First-principles data

ordered In0.25Al0.5Ga0.25As0.25Sb0.75 (No. 6)
functional: r2SCAN+D3(BJ)
heat of formation: -0.3 eV per atom